Computed values

Compound & Space group & Method & Mean distance from V to its 5 nearest neighbours [Å] \\
\hline
TaV2NbO10 & Amm2 & GGA-PBE & 1.824 \\